Computed values

We ran LAK on r²SCAN geometries on an O atom (bonded to 1 Ga and 2 Zn; 3.70 Å from the defect) at an O vacancy holding one H (charge -1; as H on metal; the missing O was bonded to 1 In and 2 Ga; nearest metals Ga at 1.6 Å, In at 1.6 Å, Ga at 2.2 Å, In at 3.1 Å and Ga at 3.6 Å) in InGaZnO4 quenched into the amorphous state at 3 K ps⁻¹ (remark: such values missed their lab check; a learned potential made the glass; metals trap two of the electrons, and in HSE06 such forms are almost never as stable as charge +1) and found that its ¹⁷O quadrupolar coupling constant C_Q is 4.86 MHz.